First-principles data

At the r2SCAN level, monoclinic Ba3Bi2Sb4 (C2/c, #15) shows a theoretical energy gap of 0.00 eV.

According to HSE06, cubic AgCr4HgSe8 (F-43m, #216) (up-up-down-down spin configuration) has a theoretical energy gap of 0.00 eV.

At the r2SCAN level, monoclinic Nb3O8Sr2 (C2/m, #12) (remark: doubtful: a missing or small moment may come from starting with too little spin, or none) shows a theoretical energy gap of 0.00 eV.

At the sX-LDA level, monoclinic C2I4O2Pt2 (C2/c, #15) (+1.6% equibiaxial strain in (010), other strain components zero) shows a theoretical energy gap of 2.10 eV.

At the HSE06 level, tetragonal Ni2PdSi2 (I4/mmm, #139) (under 6 GPa pressure) shows a theoretical energy gap of 0.00 eV.

According to r2SCAN0, ZrTi3Pd4In2Sb2 (C2) has a theoretical energy gap of 1.40 eV.

At the HSE12s level, monoclinic Ag2Au3LiMg (C2, #5) shows a theoretical energy gap of 0.00 eV.

At the HSE06 level, Zr2Au4Cd3 (P-3m1) shows a theoretical energy gap of 0.00 eV.